## Ti4HfCN4 (R3m)
PBEsol results
enthalpy of formation: -1.75 eV/atom

## AlB₇P₈ (No. 25)
r2SCAN+D4 results
remark: doubtful: it includes the strain energy of another functional's geometry
enthalpy of formation: 0.08 eV/atom

## NaCl-type zinc sulfide
r2SCAN results
enthalpy of formation: -0.67 eV/atom
experimental value: ZnS (zincblende, F-43m): formation enthalpy -206 kJ/mol (298.15 K)

## Gd₂Pd₂Bi (No. 127)
PBE+U results
enthalpy of formation: -0.84 eV/atom